| formula | symmetry | case | theory | result |
|---|---|---|---|---|
| Cu8 Nb1 Ti1 | P4/m | - | GGA-PBEsol | density 8.691 g/cm³; mean distance to the nearest neighbour 2.497 Å; lattice constant a 5.679 Å; lattice constant c 3.845 Å; mean distance from the Cu site to its 12 nearest neighbours 2.599 Å |
| Ag1 Cd2 Ga1 Te4 | Pm | - | LDA | volume 31.1 Å³/atom |
| Mg1 N2 V1 | R3̄m | FM | GGA-PBEsol | transverse speed of sound in a polycrystal 5.958 km/s; elastic Debye temperature 941.3 K |
| C3 Hf4 O1 | R3̄m | lattice parameters set to Ti₄C₃O values | HSE | density of states within about 0.2 eV of the Fermi level 0.179 states/eV per atom |
| Au2Cu3NiSn2 | Amm2 | - | MACE-MPA-0 (machine-learned potential) | shear modulus (Hill average) 19.97 GPa; Young's modulus (Hill average) 56.29 GPa; Poisson's ratio (Hill average) 0.409; longitudinal speed of sound in a polycrystal 3.382 km/s; transverse speed of sound in a polycrystal 1.327 km/s; elastic Debye temperature 177.3 K |
| Pd5 Re1 | Cmmm | +2.4% equibiaxial strain in (001) | r²SCAN | longest distance from Pd to its first shell of neighbours 2.952 Å; strain normal to the (001) plane -2.763 % |
| In3 O2 Y9 | P3̄m1 | strained +5.4% in shear between [112̄0] and [11̄00] | SOGGA11 | density of states within about 0.4 eV of the Fermi level 0.800 states/eV per atom |
| ordered YAuSi₀.₂₅Ge₀.₇₅ | Cm | +2.4% equibiaxial strain in (010) | r²SCAN | volume 21.4 Å³/atom |